Calculated properties

Crystal; Case; Method; Remark; Result
Ti-substituted ZnO (P63mc, Zn-site dopant fraction 6.25%, dopant concentration 2.6×10²¹ cm⁻³); periodically repeated neutral dopants, lattice constants fixed at the undoped r2SCAN values, no SOC; TASK on r2SCAN geometries; "not checked against measurements; dopant states pin the Fermi level, so the carrier count is an estimate"; "spin magnetic moment per dopant atom 1.15 Bohr magnetons; Ti local moment 1.08 Bohr magnetons; moment carried by the atoms neighbouring titanium -0.15 Bohr magnetons"
the gas-phase reaction GaI3 + NH3 → GaI2(NH2) + HI; -; transition-state theory on ωB97M-V; "not checked against measurements; the saddle lies below the separated products; the barrier from the reactants' complex may be much higher"; "decadic logarithm of the rate per molecule (s⁻¹) at T = 200 °C with 100 Pa of the co-reactant -4.6; decadic logarithm of the rate per molecule (s⁻¹) at T = 300 °C with 100 Pa of the co-reactant -3.3; decadic logarithm of the rate per molecule (s⁻¹) at T = 400 °C with 100 Pa of the co-reactant -2.3"
CH3CHCHN(CH3)CH3* → N(CH3)2* + CH3CHCH* on Ni/Si-terminated NiSi(111); -; rev-vdW-DF2; not checked against measurements; reaction energy at infinite separation of the adsorbed species -0.89 eV
heavily doped Si (Fd-3m) with B substituting for 1.85% of the host atoms (9.2×10²⁰ cm⁻³); periodically repeated neutral dopants, lattice constants fixed at the undoped r2SCAN values, no SOC; HSE06 on r2SCAN geometries; not checked against measurements; "doped-to-undoped band velocity ratio at the Fermi surface, corrected for supercell band folding 1.01; Bloch character of the unfolded band at the Fermi energy 99 %; B-derived fraction of the band at the Fermi level E_F 2.5 %; wavefunction weight of the undoped band on the replaced atom at k_F 1.9 %"
gaseous Ru(CO)(PF3); name: carbonyl(trifluorophosphine)ruthenium; ωB97X-D3(BJ); a ground state's spin is unsure; "Hirshfeld atomic charge of Ru 0.19 e; charge on the carbonyl ligand from Hirshfeld population analysis -0.15 e; Hirshfeld charge on the PF3 ligand -0.04 e"
Rh_6 cluster adsorbed on the α-cristobalite SiO2(101) surface at a coverage of 4.9 single silanols/nm²; lowest-energy geometry found, no chemical reaction with the support; r2SCAN+rVV10; "this method missed its lab check; may include a change of the surface itself"; "E_b/n relative to isolated adatoms (positive = attractive) 1.90 eV; energy per atom relative to the bulk metal 2.62 eV; cohesive energy per atom of the adsorbed cluster, including its bonding to the surface, vs. free atoms (positive = bound) 3.17 eV"
gas-phase dissociative ionization e⁻ + AlCpCl → AlCp⁺ + Cl + 2 e⁻; -; CCSD(T)//ωB97X-D3(BJ); not checked against measurements; thermochemical threshold at 0 K 10.34 eV
CH2CH* → C2H2* + H* on the Mo/N-terminated β-Mo2N(001) surface; -; r2SCAN+rVV10//rev-vdW-DF2; the same calculation in rev-vdW-DF2 missed its lab check; E_TS − E_IS, with the adsorbed reactant as initial state 0.38 eV